With RPBE ΔSCF on r²SCAN+rVV10 geometries, we obtain for a surface W atom (bonded to H and 10 W, and to N of the adsorbate; 0.2 Å above the adsorbate-free surface's top heavy atom) beside reacted Ti(NMe2)4 (split into C8H23N4Ti (on W) and H (on W)) on bare (110)-oriented tungsten surface (at a coverage of 0.88/nm²) (remark: its lab check passed, but had no case like this; other products may be lower) a core-level W 4f7/2 binding energy (from the Fermi level, calibrated to one measured line) of 31.39 eV and a core-level W 4f7/2 binding-energy shift (relative to the substrate's own line) of 0.00 eV.
With r²SCAN molecular dynamics, we obtain for one impact of a neutral 15 eV Ar atom on Si(100)-(2×1), with one F on each dimer atom (incident along the normal, on a line that passes 1.31 Å from Si 2.5 Å below the top and 0.63 Å from Si 3.9 Å below the top, slab at 0 K, depths below the host's highest atom, negative above it) (remark: one trajectory, not a mean) a depth of the projectile (at 48.8 fs) of -0.12 Å, a depth of the projectile (at 57.7 fs) of 0.52 Å, a depth of the projectile (at 68.5 fs) of 1.14 Å, a depth of the projectile (at 82.6 fs) of 1.65 Å, a depth of the projectile (at 157.6 fs) of 0.63 Å and a depth of the projectile (at 211.6 fs) of -1.32 Å.
Calculations on F on O's site in amorphous Ga-Zn oxide (Ga:Zn = 5:1) (at an O site originally bonded to Ga at 1.80 Å, Ga at 1.83 Å, Zn at 2.03 Å, Fermi level at the conduction band minimum, against ½F2 and ½O2) with HSE06 (relaxed in HSE06) (remark: a learned potential made the glass; not checked against measurements; one site in one model) yield a formation energy (charge +1) of -0.16 eV.
With scalar-relativistic LDA, we obtain for the sodium–chlorine neutral-atom pair in isolation (unrestricted formalism, lowest electronic state obtained) (remark: unlike r2SCAN's) a net number of unpaired spins (0.125 Å apart) of 2, a net number of unpaired spins (0.15 Å apart) of 2, a net number of unpaired spins (0.2 Å apart) of 2, a net number of unpaired spins (0.25 Å apart) of 2, a net number of unpaired spins (0.3 Å apart) of 2 and a net number of unpaired spins (0.4 Å apart) of 2.
With LAK on r²SCAN geometries, we obtain for an In atom (bonded to 6 O; 3.98 Å from the defect) at an O vacancy holding one H (charge -1; as H on metal; the missing O was bonded to 3 In and 1 Ga; nearest metals Ga at 1.5 Å, Zn at 1.9 Å, Ga at 2.2 Å, Zn at 3.2 Å and Ga at 3.3 Å) in glassy InGaZnO₄ (remark: such values missed their lab check, which had only other elements; a learned potential made the glass; metals trap two of the electrons, and in HSE06 such forms are almost never as stable as charge +1; the sign means little, as η is near 1) a quadrupole coupling C_Q of ¹¹⁵In of 142 MHz.
Calculations on the reaction MoCp(CO)2(NO)(g) → Mo(s) + 3/2 C2H2(g) + HCN(g) + 3 CO(g) + 1/2 H2(g) with r²SCAN+rVV10//rev-vdW-DF2 (remark: this method missed its lab check, putting depositions too far uphill) yield an electronic reaction energy of 6.72 eV, a reaction free energy with each gas at 1 bar (200 °C) of 2.59 eV, a reaction free energy with each gas at 1 bar (300 °C) of 1.83 eV and a reaction free energy with each gas at 1 bar (400 °C) of 1.06 eV.
With HISS, we obtain for a Si dangling bond (backed by two Ge and one Si) near the interface of HfO2/SiO2 on Si0.75Ge0.25(001) strained to Si (0.6 Å into the Si0.75Ge0.25 from interface 4, the lower (001) face of Si0.75Ge0.25 against SiO2) (remark: one site in one model; shallow levels aren't counted) a stable charge with the Fermi level at the VBM of Si0.75Ge0.25 of 0.00 e and a stable charge with the Fermi level at the CBM of Si0.75Ge0.25 of -1 e.
With HSE06 ΔSCF on r²SCAN+rVV10 geometries, we obtain for a surface O atom (bonded to H and 2 Al; donating an H bond to O; 2.5 Å below the adsorbate-free surface's top heavy atom) beside intact adsorbed Hf(OMe)4 on a-Al₂O₃ (7.2 OH/nm²) (at a coverage of 0.90/nm²) (remark: its lab check passed, but had no case like this; one small patch, and a learned potential made the glass; the surface is metastable, as it has a lower form; partly dissociated, with a bond stretched by over 18%; a bond of the surface opens) a core-level O 1s binding energy (from the vacuum level of the adsorbate-free surface, calibrated to one measured line) of 537.64 eV and a core-level O 1s binding-energy shift (relative to the substrate's own line) of 1.64 eV.
Calculations on the gas-phase dissociative ionization e⁻ + W(CO)4(CNMe) → W(CO)3(CNMe)⁺ + CO + 2 e⁻ (CNMe: methyl isocyanide) with r²SCAN-D4//ωB97X-D3(BJ) (remark: not checked against measurements) yield a thermochemical threshold energy at 0 K of 9.50 eV.
With harmonic transition-state theory on RPBE//rev-vdW-DF2, we obtain for the reaction Nb(CH3)2Cl2* → Nb(CH3)2Cl* + Cl* on Si-terminated NbSi2(10-12) (remark: the surface itself rearranges; the barrier may be far too high, as the path may not begin at the reactant's lowest pose) a log10 of the forward rate constant in s⁻¹ (200 °C) of 6.1, a log10 of the forward rate constant in s⁻¹ (300 °C) of 7.3, a log10 of the forward rate constant in s⁻¹ (400 °C) of 8.1 and a log10 of the backward rate constant in s⁻¹ (300 °C, per site at unit coverages) of 0.4.
Calculations on the gas-phase dissociative electron attachment e⁻ + AsHEt → AsEt + H⁻ with PBE0-D3(BJ)//ωB97X-D3(BJ) (remark: not checked against measurements) yield a thermochemical threshold energy at 0 K of 2.26 eV.
Calculations on the gas-phase dissociative ionization e⁻ + Ni(CO)3(NCMe) → Ni(CO)3⁺ + MeCN + 2 e⁻ (NCMe: acetonitrile) with r²SCAN-D4//ωB97X-D3(BJ) (remark: not checked against measurements; the double hybrid and the other functionals disagree) yield a thermochemical threshold energy at 0 K of 9.47 eV.